Task: estimate the r²SCAN result for Si2 Ta1 Ti1 (space group P2/m).
Answer: average of the 12 shortest interatomic distances from the Si site 2.788 Å